When tetragonal Ba$_2$CdO$_6$W [I4/m] is calculated with hybrid DFT (HSE06), the calculated minimum vertical gap between the valence and conduction bands is 4.84 eV, the calculated SOC-corrected band gap is 4.59 eV, the density is 7.61 g/cm^3 and the energy relative to competing phases is -29 meV/atom.